According to mBJ, ordered Al$_{0.25}$Ga$_{0.75}$Sb$_{0.5}$As$_{0.5}$ in Amm2 has a calculated band gap of 0.9 eV.
According to LDA, the (0001) surface of Ca$_{3}$InN$_{3}$ in P6$_{3}$/m (12.5 Å thick film) has a calculated band gap of 0.7 eV.
According to r2SCAN, the (100) surface of Co$_{2}$Pt$_{5}$Ni$_{3}$ in C2/m (16.3 Å thick film) has a calculated band gap of 0.0 eV.
At the HSE06 level, the (10$\bar{1}$0) surface of Mg$_{4}$AuZn$_{3}$ in R$\bar{3}$m (6.6 Å thick film) shows a calculated band gap of 0.0 eV.
According to LDA, BaZn2Si2O7 in Cmcm has a calculated band gap of 3.5 eV.
At the HISS level, a thin film exposing the (10$\bar{1}$0) face of Sc$_{2}$InN (film thickness ~14 Å, plane indexed on the ordered lattice, Al replacing the outermost In atoms) shows a calculated band gap of 0.0 eV.
According to HSE06, the (100) surface of Ag$_{5}$Sn in C2/m (9.5 Å thick film) has a calculated band gap of 0.0 eV.
According to HSE06+D3(BJ), Sb4As2TeS3 in Cm has a calculated band gap of 0.6 eV.
According to HSE06, the (11-20) surface of Na2TiTeO6 in R-3 (5.4 Å film) has a calculated band gap of 4.2 eV.
At the RS-DDH level, ordered Cs$_{0.5}$K$_{1.5}$TeCl$_{4}$I$_{2}$ in P$\bar{4}$m2 shows a calculated band gap of 3.2 eV.
According to PBEsol, the (110) surface of FeCo2 in C2/m (10.2 Å film) has a calculated band gap of 0.0 eV.
At the HSE06 level, the (101) surface of NbV$_{5}$W$_{4}$ in P4/mmm (12.0 Å thick film) shows a calculated band gap of 0.0 eV.